First-principles data

ωB97X-D3(BJ) run on gaseous CuCl(PF3), name: chloro(trifluorophosphine)copper finished: E_ZPE = 0.323 eV, lowest harmonic wavenumber ν̃_min = 59 1/cm, ω_max (harmonic) = 946 1/cm
ωB97X-D3(BJ) run on gaseous SeCl(NHMe)⁺, doublet, cation of: chloro(methylamido)selenium finished: E_ZPE = 1.514 eV, lowest harmonic wavenumber ν̃_min = 73 1/cm, ω_max (harmonic) = 3566 1/cm